First-principles data

Calculations on KCoO2 (space group P4/nmm) with r2SCAN+U yield an electron density of states mass of 6.9 m_e, an effective density of conduction states at 300 K of 4.6e+20 per cm³, a distance to the next conduction band of its spin of 0.04 eV, a hole mass of 1.7 m_e, a hole density of states mass of 3.7 m_e and an effective density of valence states at 300 K of 1.8e+20 per cm³.
With r2SCAN+rVV10, we obtain for tetragonal BaGaAlS4 (space group P4/nbm, No. 125) an electron density of states mass of 0.41 m_e, an effective density of conduction states at 300 K of 6.7e+18 per cm³, a distance to the next conduction band of 1.82 eV, a hole mass of 1.2 m_e, a hole density of states mass of 2.7 m_e and an effective density of valence states at 300 K of 1.1e+20 per cm³.
Calculations on monoclinic C4H10N4Si (space group P2_1, No. 4) with r2SCAN+rVV10 yield an electron density of states mass of 17 m_e, an effective density of conduction states at 300 K of 1.7e+21 per cm³, a distance to the next conduction band of 0.00 eV, a hole mass of 17 m_e, a hole density of states mass of 20 m_e and an effective density of valence states at 300 K of 2.3e+21 per cm³.
With r2SCAN, we obtain for KRhIO6 (space group P312) an electron density of states mass of 7.7 m_e, an effective density of conduction states at 300 K of 5.4e+20 per cm³, a distance to the next conduction band of its spin of 2.07 eV, a distance to the conduction bottom of the other spin of 1.80 eV, a hole mass of 4.5 m_e and a hole density of states mass of 3.0 m_e.
With r2SCAN+rVV10, we obtain for cubic Tl3TaSe4 (thallium tantalum selenide) (space group I-43m, No. 217) an electron density of states mass of 2.7 m_e, an effective density of conduction states at 300 K of 1.1e+20 per cm³, a distance to the next conduction band of 0.08 eV, a hole mass of 0.83 m_e, a hole density of states mass of 3.4 m_e and an effective density of valence states at 300 K of 1.6e+20 per cm³.
Calculations on tetragonal MgBeSn2P4 (space group I-4, No. 82) with r2SCAN yield an electron density of states mass of 0.51 m_e, an effective density of conduction states at 300 K of 9e+18 per cm³, a distance to the next conduction band of 0.10 eV, a hole mass of 0.49 m_e, a hole density of states mass of 1.2 m_e and an effective density of valence states at 300 K of 3.3e+19 per cm³.
Calculations on triclinic C6H5NO5S (space group P-1, No. 2) with r2SCAN+rVV10 yield an electron density of states mass of 13 m_e, an effective density of conduction states at 300 K of 1.1e+21 per cm³, a distance to the next conduction band of 0.15 eV, a hole mass of 25 m_e, a hole density of states mass of 20 m_e and an effective density of valence states at 300 K of 2.2e+21 per cm³.
With r2SCAN+rVV10, we obtain for trigonal Rb3Li2NpCl9 (space group P-3m1, No. 164) an electron density of states mass of 6.9 m_e, an effective density of conduction states at 300 K of 4.6e+20 per cm³, a distance to the next conduction band of its spin of 0.00 eV, a distance to the conduction bottom of the other spin of 0.50 eV, a hole mass of 11 m_e and a hole density of states mass of 4.6 m_e.
Calculations on orthorhombic Pd2GeO6 (space group Pnnm, No. 58) with r2SCAN yield an electron density of states mass of 2.5 m_e, an effective density of conduction states at 300 K of 1e+20 per cm³, a distance to the next conduction band of 0.69 eV, a hole mass of 2.7 m_e, a hole density of states mass of 6.3 m_e and an effective density of valence states at 300 K of 3.9e+20 per cm³.
Calculations on orthorhombic BaMgF4 (barium magnesium fluoride) (space group Cmc2_1, No. 36) with r2SCAN yield an electron density of states mass of 0.54 m_e, an effective density of conduction states at 300 K of 1e+19 per cm³, a distance to the next conduction band of 1.09 eV, a hole mass of 9.9 m_e, a hole density of states mass of 24 m_e and an effective density of valence states at 300 K of 2.9e+21 per cm³.
With r2SCAN+U, we obtain for Mg6CoMnO8 (space group P4/mmm) an electron density of states mass of 17 m_e, an effective density of conduction states at 300 K of 1.7e+21 per cm³, a distance to the next conduction band of its spin of 0.49 eV, a hole mass of 2.3 m_e, a hole density of states mass of 5.9 m_e and an effective density of valence states at 300 K of 3.6e+20 per cm³.
With r2SCAN+rVV10, we obtain for GeTe2 (space group I-42d) an electron density of states mass of 0.60 m_e, an effective density of conduction states at 300 K of 1.2e+19 per cm³, a distance to the next conduction band of 0.00 eV, a hole mass of 0.46 m_e, a hole density of states mass of 0.45 m_e and an effective density of valence states at 300 K of 7.6e+18 per cm³.
Calculations on Rb4CdSi2O7 (space group P-1) with r2SCAN yield an electron density of states mass of 0.55 m_e, an effective density of conduction states at 300 K of 1e+19 per cm³, a distance to the next conduction band of 1.85 eV, a hole mass of 10 m_e, a hole density of states mass of 15 m_e and an effective density of valence states at 300 K of 1.5e+21 per cm³.
Calculations on InBF4 (space group Pmn21) with r2SCAN yield an electron density of states mass of 1.6 m_e, an effective density of conduction states at 300 K of 4.9e+19 per cm³, a distance to the next conduction band of 0.00 eV, a hole mass of 2.5 m_e, a hole density of states mass of 8.4 m_e and an effective density of valence states at 300 K of 6.1e+20 per cm³.
With r2SCAN+rVV10, we obtain for rhombohedral Tl3MgIn3Br8 (space group R-3m, No. 166) an electron density of states mass of 0.29 m_e, an effective density of conduction states at 300 K of 3.9e+18 per cm³, a distance to the next conduction band of 0.38 eV, a hole mass of 0.69 m_e, a hole density of states mass of 1.3 m_e and an effective density of valence states at 300 K of 3.9e+19 per cm³.
Calculations on LiSrTiF6 (space group Cc) with r2SCAN+U yield an electron density of states mass of 33 m_e, an effective density of conduction states at 300 K of 4.8e+21 per cm³, a distance to the next conduction band of its spin of 0.00 eV, a distance to the conduction bottom of the other spin of 0.65 eV, a hole density of states mass of 37 m_e and an effective density of valence states at 300 K of 5.7e+21 per cm³.
Calculations on rhombohedral La3EuZr4O14 (space group R-3m, No. 166) with r2SCAN yield an electron density of states mass of 7.1 m_e, an effective density of conduction states at 300 K of 4.8e+20 per cm³, a distance to the next conduction band of its spin of 3.42 eV, a distance to the conduction bottom of the other spin of 3.47 eV, a hole mass of 8.1 m_e and a hole density of states mass of 7.3 m_e.
Calculations on orthorhombic RbFeCr2O8 (space group Pnma, No. 62) with r2SCAN+U yield an electron density of states mass of 17 m_e, an effective density of conduction states at 300 K of 1.8e+21 per cm³, a distance to the next conduction band of its spin of 0.00 eV, a hole mass of 8.6 m_e, a hole density of states mass of 7.9 m_e and an effective density of valence states at 300 K of 5.6e+20 per cm³.
With r2SCAN, we obtain for tetragonal ordered Cd0.5Zn0.5S (space group P-4m2, No. 115) an electron density of states mass of 0.18 m_e, an effective density of conduction states at 300 K of 1.9e+18 per cm³, a distance to the next conduction band of 1.92 eV, a hole mass of 0.74 m_e, a hole density of states mass of 1.5 m_e and an effective density of valence states at 300 K of 4.6e+19 per cm³.
Calculations on YbP5O14 (space group C2/c) with r2SCAN yield an electron density of states mass of 18 m_e, an effective density of conduction states at 300 K of 1.9e+21 per cm³, a distance to the next conduction band of its spin of 0.00 eV, a distance to the conduction bottom of the other spin of 4.94 eV, a hole density of states mass of 15 m_e and an effective density of valence states at 300 K of 1.5e+21 per cm³.
Calculations on monoclinic FrK4F5 (space group C2/m, No. 12) with r2SCAN yield an electron density of states mass of 0.48 m_e, an effective density of conduction states at 300 K of 8.3e+18 per cm³, a distance to the next conduction band of 1.37 eV, a hole mass of 41 m_e, a hole density of states mass of 23 m_e and an effective density of valence states at 300 K of 2.8e+21 per cm³.
With r2SCAN, we obtain for monoclinic Li2Sn2S3 (space group C2/m, No. 12) an electron density of states mass of 0.32 m_e, an effective density of conduction states at 300 K of 4.4e+18 per cm³, a distance to the next conduction band of 0.88 eV, a hole mass of 0.66 m_e, a hole density of states mass of 0.66 m_e and an effective density of valence states at 300 K of 1.3e+19 per cm³.
With r2SCAN, we obtain for SrCa2Ti2O7 (space group I4/mmm) an electron density of states mass of 1.5 m_e, an effective density of conduction states at 300 K of 4.6e+19 per cm³, a distance to the next conduction band of 0.05 eV, a hole mass of 1.6 m_e, a hole density of states mass of 2.7 m_e and an effective density of valence states at 300 K of 1.1e+20 per cm³.
With r2SCAN+U, we obtain for triclinic Co(VO)2(PO4)2·4H2O (space group P-1, No. 2) an electron density of states mass of 16 m_e, an effective density of conduction states at 300 K of 1.6e+21 per cm³, a distance to the next conduction band of its spin of 0.00 eV, a hole mass of 34 m_e, a hole density of states mass of 16 m_e and an effective density of valence states at 300 K of 1.6e+21 per cm³.